{"formula": "ZnPtPd₁₄", "sg": "Amm2", "xc": "r²SCAN", "resistivity times mean free path along worst axis [×10⁻¹⁶ Ω m²]": 12.5, "spin polarisation of current [%]": 13}
{"formula": "ZnNbTi₂N", "sg": "P4/mmm", "xc": "r²SCAN", "resistivity times mean free path along worst axis [×10⁻¹⁶ Ω m²]": 42.6}